| Compound | Functional | Charge state with the lowest formation energy at midgap EF [e] |
|---|---|---|
| Ru interstitial inside the layer of free-standing monolayer 2H-WSe2 | rev-vdW-DF2 | 0.00 |